First-principles data

At the B2GP-PLYP-D3(BJ)//ωB97X-D3(BJ) level, the electron-induced loss of a singly charged hydrogen cation from gas-phase SiH3O leaving neutral Si(O)H2 and 2 free electrons (parent molecule: siloxy radical) (remark: not checked against measurements) shows a thermochemical threshold energy at 0 K of 14.72 eV.

At the r²SCAN-D4//ωB97X-D3(BJ) level, gaseous Cu(OH)2⁺ (triplet, cation of: dihydroxocopper) (remark: the singlet is spin-contaminated, so the true gap is probably about twice this) shows an electronic energy of the singlet relative to the triplet of 0.16 eV.

At the DD-PBE0 on HSE06 geometries level, an In dopant on a Hf site in baddeleyite-type HfO2 (charge 0, spin 1/2, about C1 symmetry, nucleus: Hf with 7 O at 2.03 to 2.27 Å, 4.68 Å from the atom with the most spin) (remark: a lower, rearranged state exists) shows a net spin on the atom (in its Voronoi cell) of 0.002 electrons.

At the r²SCAN level, a Pt dopant on an Al site in alpha-Al2O3 (remark: the spin is unsure) shows a unpaired electrons (charge +2) of 1, a unpaired electrons (charge +1) of 0.0, a unpaired electrons (charge 0) of 1, a unpaired electrons (charge -1) of 2, a unpaired electrons (charge -3) of 0.0 and a local moment on the Pt atom (charge +2, in its PAW sphere) of 0.33 μB.

According to LDA, polar orthorhombic (Pca21) HfO2 with uncompensated vacancies on 3.12% of the O sites ((111) film at -2% biaxial strain, Hf32O62 cell, single domain, axis 1 the long one and 3 along the polarization as counted from fluorite) (remark: not checked against measurements) has an elastic constant C11 of 459 GPa, an elastic constant C22 of 413 GPa, an elastic constant C33 of 356 GPa, an elastic constant C23 of 140 GPa, an elastic constant C13 of 150 GPa and an elastic constant C12 of 199 GPa.

At the GGA-PBEsol level, the Mo vacancy at the 1/2⟨111⟩ screw dislocation line in cubic Mo in Im-3m, cubic (1/2⟨111⟩ dislocation, line along ⟨111⟩, one defect every 8.1 Å along the dislocation) (remark: the same calculation in r2SCAN missed its lab check in other metals) shows a binding energy to the dislocation (positive if they attract) of 0.86 eV.

At the rev-vdW-DF2 level, the (210) surface of Mo3Al in Pm-3n (outer planes as cut: AlMo4/Mo/Al/Mo at depths of 0.0/0.6/1.1/1.7 Å) (remark: not checked against measurements) shows a surface energy (at mid-range chemical potentials) of 3.32 J/m2, a surface energy (Al-poor limit) of 3.30 J/m2 and a surface energy (Al-rich limit) of 3.33 J/m2.

At the GGA-PBEsol level, polar orthorhombic (Pca21) Hf0.5Zr0.5O2 with Ce on 6.25% of the cation sites ((111) film at -3% biaxial strain, one quasi-random Hf15Zr15Ce2O64 cell, single domain, axis 1 the long one and 3 along the polarization as counted from fluorite) (remark: not checked against measurements) shows an elastic constant C44 of 82 GPa, an elastic constant C55 of 89 GPa and an elastic constant C66 of 127 GPa.

According to scalar-relativistic CCSD(T), an isolated pair of neutral Mo and Cs atoms (lowest electronic state found, relative to the separate atoms) (remark: not checked against measurements) has an interaction energy (0.35 Å apart) of 8742.0 eV, an interaction energy (0.4 Å apart) of 6026.0 eV, an interaction energy (0.45 Å apart) of 4348.0 eV, an interaction energy (0.5 Å apart) of 3235.6 eV, an interaction energy (0.6 Å apart) of 1856.0 eV and an interaction energy (0.7 Å apart) of 1078.8 eV.

At the r²SCAN molecular dynamics level, a recoiling Al atom in AlN in P63mc (wurtzite structure, bonded to 4 N, 192-atom cell at 0 K, kicked along [-0.7 1 -0.3 0.12], 50° from pointing at a bonded neighbour, on a line that passes 0.8 Å from the Al atom 3.0 Å ahead) (remark: not checked against measurements) shows an energy stored in the relaxed damage (after a recoil of 39.1 eV) of 11.65 eV and an energy stored in the relaxed damage (after a recoil of 42.8 eV) of 11.66 eV.

According to transition-state theory on RPBE with r²SCAN+rVV10's prefactor, a single Ta adatom at a triangular-microfacet step edge (B step) on the (111) face of Cu (remark: the same calculation in r2SCAN+rVV10 missed its lab check on barriers; the adatom is metastable, as it's lower once it enters or rearranges the surface; functionals disagree on its spin) has a rate per path of hopping along the step's foot (25 °C) of 1.5e+07 s⁻¹, a rate per path of hopping along the step's foot (100 °C) of 1.6e+08 s⁻¹, a rate per path of hopping along the step's foot (250 °C) of 2.4e+09 s⁻¹ and a rate per path of hopping along the step's foot (400 °C) of 1.1e+10 s⁻¹.

According to HSE06-D3(BJ)//r²SCAN+rVV10, the etch step (*Ge)2GeF2 + H2O(g) → (*Ge)GeF2(OH) + *GeH (H2O breaking the Ge-Ge back bond; once the site has reacted with 1 HF) on H-Ge(100) surface (2×1, 1 H on each dimer atom) (simulation box with 1.28 nm² in-plane area) (remark: its k-points omit Γ, so the gap may be too wide) has a calculated gap of the thin slab with its surface states (before the step) of 1.83 eV, a highest occupied level of the slab (before the step, relative to vacuum) of -5.45 eV, a lowest unoccupied level of the slab (before the step, relative to vacuum) of -3.62 eV, a calculated gap of the thin slab with its surface states (at the transition state) of 1.70 eV and a calculated gap of the thin slab with its surface states (with the products adsorbed) of 1.86 eV.

According to scalar-relativistic Hartree-Fock, an isolated pair of neutral Mg and Se atoms (lowest electronic state found, spin-unrestricted) (remark: unlike r2SCAN's) has a net number of unpaired spins (2.2 Å apart) of 2.

At the r²SCAN+rVV10//rev-vdW-DF2 level, the reaction Ru(Me-amd)(CO)2* → Ru(Me-amd)(CO)* + CO* on Ru(0001) (Me-amd: N,N'-dimethylacetamidinate) (remark: this method puts whole depositions too far uphill) shows a reaction energy (each species adsorbed separately) of 0.01 eV.

At the HSE06 on r²SCAN+rVV10 geometries level, a MoSe2/WSe2/MoSe2 trilayer with AbA CaC AbA stacking (stacking written from the bottom layer up, anion sites capitalized, lattice mismatch fully accommodated by strain) (remark: not checked against measurements) shows a calculated band gap of 1.59 eV.

According to r²SCAN+rVV10 with PBEsol's Born charges and ε∞, rutile-phase TiO2 with 4 substitutional Si on the Ti sublattice per 8-formula-unit supercell (one quasirandom arrangement, zero-stress geometry, space group Cm (No. 8), ideal rutile axis convention a ≤ b, one domain, strain clamped, 0 K) (remark: this method missed its lab check; the cell is polar, so this may be a frozen ferroelectric's response; undoped rutile TiO2 comes out much too soft) has a mean static permittivity of 34.1, a static permittivity along a of 36.0, a static permittivity along b of 36.0 and a static permittivity along c of 30.5.